cubic BN, Mg(B)–Mg(B) pair, charge -1, spin 1/2, about C2v symmetry, nucleus: B with 4 N at 1.46 to 1.60 Å, 1.46 Å from the atom with the most spin, mean of 2 alike | DD-PBE0 on HSE06 geometries (remark: the sign means little, as η is near 1) | e²qQ/h for ¹¹B -0.49 MHz